DFT results

r2SCAN on HSE06 geometries run on HfO2 (space group Pca21), Sc on Hf's site next to Ti on Hf's site, charge 0, spin 1/2, about C1 symmetry, nucleus: Hf with 7 O at 2.03 to 2.26 Å, 4.65 Å from the atom with the most spin (remark: hardly checked against measurements for such a metal; a lower, rearranged state exists; the electron may be partly the host's own; the isotropic part lacks core polarization) finished: ¹⁷⁷Hf isotropic hyperfine parameter a_iso = 2.87 MHz, dipolar ¹⁷⁷Hf hyperfine coupling constant T (A∥ = a_iso + 2T) = 1.03 MHz
r2SCAN+rVV10 run on monoclinic P21/c HfO2 with 6.25% cation-site Tm doping and 1.56% of O sites vacant for charge compensation, zero stress, one Hf30Tm2O63 special quasirandom structure (SQS) finished: effective coordination number of Tm = 6.3, mean Tm bond length = 2.218 Å, effective coordination number of Hf = 6.7, mean Hf bond length = 2.125 Å, effective coordination number of O = 3.4, mean O bond length = 2.130 Å
DFT (r2SCAN) run on ruthenium oxide (RuO2) (space group P42/mnm), P bound to the Ru vacancy, nearest neighbors of P: 6 O (remark: run without spin, though r2SCAN would give the crystal moments) finished: closest P-O contact = 1.73 Å, distance from P to the nearest ideal Ru lattice site (vacant) = 0.00 Å
LC-ωPBE-D3(BJ)/SMD//B3LYP-D4 with no outer waters run on aqueous conversion of [TaOF2(OH)2(H2O)]⁻ (distorted octahedral, singlet) to [TaF2(OH)4]⁻ (octahedral, singlet), water gained or lost referenced to the liquid (remark: not checked against measurements) finished: ΔG°(25 °C) = -2.5 kJ mol⁻¹
hybrid DFT (HSE06) run on zinc-blende GaAs (space group F-43m), C_i, uncharged, 2 unpaired e⁻ (remark: its small supercell probably lowers the symmetry; from a small supercell, whose images affect the defect strongly) finished: interatomic distance between C and the closest of the arsenic atoms neighboring it or its unrelaxed position = 1.83 Å, carbon–gallium separation (2 closest Ga atoms neighbouring C or its initial position) = 1.97 Å
hybrid DFT (HSE06) run on wurtzite GaN (space group P63mc), V_Ga–F_N pair, minimum-energy configuration at every charge state (remark: not checked against measurements) finished: min eig(Pij), elastic dipole tensor, q = -1, EF − E_VBM = 0 (positive for expansion) = 5.5 eV, intermediate principal value of the elastic dipole tensor (positive = expansive) for charge state -1, Fermi level at the VBM = 5.8 eV, largest elastic dipole eigenvalue at charge -1, Fermi energy at the valence-band maximum (positive if the lattice expands) = 6.6 eV
RPBE//rev-vdW-DF2 run on surface dissociation step Hf(NH2)Br2* + * → Hf(NH)Br2* + H* on Hf/N-terminated HfN(100) (remark: the barrier may be too low, as DFT didn't follow the whole path) finished: forward activation barrier from the adsorbed reactant = 0.68 eV
TASK run on Si vacancy near the interface of SiO2 on the (1-100) face of 4H-SiC, distance to interface 1: 1.9 Å, within 4H-SiC, site coordination: 4 C (remark: one site in one model; a metastable level in HSE06; the same calculation in HSE06 missed its lab check) finished: trap energy ET − EV for the -1/-2 transition, with EV of 4H-SiC = 2.02 eV
DFT (r2SCAN) run on amorphous In-Ga-Zn oxide (In:Ga:Zn = 2:3:1), O atom (bonded to 3 In and 1 Zn; 3.23 Å from the defect) at an O vacancy (charge 0; the missing O was bonded to 1 In and 2 Ga; nearest metals In at 1.6 Å, Ga at 1.8 Å, Ga at 2.1 Å, In at 2.9 Å and In at 3.6 Å) (remark: not checked against measurements; a learned potential made the glass; with the core hole its sign may differ) finished: O 1s XPS binding energy shift (initial-state approximation) referenced to the mean of all O sites in the defect-free film = -0.30 eV, O 1s binding energy shift without final-state effects, relative to the same atom in the absence of the defect = -0.01 eV
HSE06 + transition-state theory with a kT/h prefactor run on Si dangling bond (two O neighbors and one Si neighbor) near the interface between SiO2 and Si0.75Ge0.25(110) pseudomorphically strained to Si, 1.4 Å into the amorphous SiO2 from interface 1, total charge 0, reaction: Si-H + HCl → Si-Cl + H2 (remark: one path at one site in one model; the products have a lower arrangement; not checked against measurements) finished: log10(k_rev/s⁻¹) with zero-point energy correction at 125 °C = -7.3, log10(k_rev/s⁻¹) with zero-point energy correction at 400 °C = 1.2
PBEsol on r2SCAN geometries run on single interstitial Hf atom in a-Ti47N33O20, starting positions at the largest voids, after relaxation, mean over sites (remark: not checked against measurements; a learned potential made the glass) finished: solution energy referenced to bulk Hf = -1.03 eV
PBEsol on HSE06 geometries run on zinc-blende SiGe (space group F-43m), interstitial W, an ordered alloy, charge +1, spin 1/2, about C3v symmetry, nucleus: Si with 4 Ge at 2.40 to 2.51 Å and 1 W at 2.44 Å, 2.44 Å from the atom with the most spin, mean of 3 alike (remark: sensitive to the k-mesh; the isotropic part lacks core polarization) finished: Si-29 contact hyperfine constant = -2.40 MHz, anisotropic ²⁹Si hyperfine constant b (A∥ = a + 2b) = -1.19 MHz